{"formula": "Sr6NiRu2O12", "sg": "C2/m", "xc": "r2SCAN+U", "nickel electric field gradient (V_zz) [×10²¹ V/m²]": -5.11, "EFG asymmetry parameter η at the Ni site": 0.01, "magnitude of e²qQ/h at the Ni site [MHz]": 20.0, "highest NQR transition frequency for Ni [MHz]": 10.0, "ruthenium electric field gradient (V_zz) [×10²¹ V/m²]": 0.80, "EFG asymmetry parameter η at the Ru site": 0.92}